| Formula | Symmetry | System | Theory | Remark | V/N [A^3/atom] |
|---|---|---|---|---|---|
| SnCa4Te5 | No. 139 | P = 1.5 GPa | PBEsol | - | 30.3 |
| LaAlO | P4/nmm | - | TM | - | 22.0 |
| Cu3V | No. 194 | - | PBEsol | not the ground state | 12.0 |
| Al2LuLaO6 | No. 164 | P = 20 GPa | PBEsol | - | 11.2 |
| Ti2Pb3O5F4 | No. 139 | P = 8 GPa | MACE-MPA-0+D3(BJ) (machine-learned potential) | - | 12.4 |
| Co2Pd6Ni | Fmmm | -0.75% biaxial strain in the (001) plane | r2SCAN | - | 13.7 |
| WZr4Ge3 | No. 140 | - | PBEsol | - | 18.0 |
| Mg2Pb3Se5 | No. 166 | +1% isotropic strain within the (11-20) plane | PBEsol | - | 25.4 |